Calculated properties

(001) V2Pt surface (Fmmm, no. 69), 5.9 Å film; r2SCAN meta-GGA; density of states within about 0.2 eV of the Fermi level 1.327 states/eV per atom